DFT results

## Li3Ni2SbO6 (space group C2/m, No. 12)
r2SCAN+U results
oxygen 2p occupation number per atom: 5.2
mean energy of the filled oxygen 2p states measured from the valence band edge: -2.77 eV